Computed values

When a film with its surfaces parallel to the (10-10) planes of TaW6 (about 10 Å thick ({541} on the underlying cubic axes), with Re for the outermost W) is calculated with r²SCAN, the DOS within ~0.2 eV of EF is 0.582 states/eV per atom.
When the (100) surface plane of tetragonal BaZn3Ga (I4mm, #107) (9.0 Å film) is calculated with LDA (remark: doubtful), the DOS within ~0.2 eV of EF is 0.604 states/eV per atom.
We ran HSE on the (100) surface plane of monoclinic Hf2PtAu (P2_1/m, #11) (10.2 Å film) (remark: doubtful) and found that its DOS within ~0.2 eV of EF is 0.466 states/eV per atom.
We ran r²SCAN+rVV10 on tetragonal Y4ScAg5 (P4/mmm, #123) and found that its DOS within ~0.2 eV of EF is 0.595 states/eV per atom.
When a film with its surfaces parallel to the (110) planes of SrLaAgIn (about 8 Å thick) is calculated with r²SCAN, the DOS within ~0.2 eV of EF is 0.773 states/eV per atom.
When NiCu (C2/m) is calculated with GGA-PBEsol, the DOS within ~0.2 eV of EF is 1.155 states/eV per atom, the average Fermi velocity is 2.191 10⁵ m/s and the largest on-site spin moment is 0.211 μB.
When rhombohedral Pt3Te2 (R32, #155) is calculated with GGA-PBEsol, the DOS within ~0.2 eV of EF is 0.308 states/eV per atom, the G_Hill is 37.71 GPa, the isotropic Young's modulus in the Voigt–Reuss–Hill (VRH) scheme is 102.7 GPa, the elastic modulus C11 is 187.5 GPa, the elastic modulus C12 is 116.5 GPa and the elastic modulus C13 is 78.67 GPa.
When a film with its surfaces parallel to the (001) planes of MgRuO4 (about 8 Å thick ({101} on the underlying tetragonal axes)) is calculated with r²SCAN, the DOS within ~0.2 eV of EF is 0.827 states/eV per atom.
We ran GGA-PBEsol on the (100) surface plane of tetragonal BaMnRuP2 (I-4m2, #119) (7.8 Å film) and found that its DOS within ~0.2 eV of EF is 0.676 states/eV per atom, its spin polarisation near the Fermi level is -27.85 % and its largest on-site spin moment is 2.781 μB.
We ran GGA-PBEsol on a film with its surfaces parallel to the (010) planes of VMo3 (about 9 Å thick ({110} on the underlying cubic axes), with Ti for the outermost V) (remark: doubtful) and found that its DOS within ~0.2 eV of EF is 0.910 states/eV per atom.
When a film with its surfaces parallel to the (010) planes of IrGa2O6 (about 10 Å thick (on the ordered crystal's own axes)) is calculated with LDA, the DOS within ~0.2 eV of EF is 0.542 states/eV per atom.
We ran GGA-PBEsol on a film with its surfaces parallel to the (010) planes of TaW2Mo (about 11 Å thick (on the ordered crystal's own axes), with Nb for the outermost Mo) and found that its DOS within ~0.2 eV of EF is 0.704 states/eV per atom.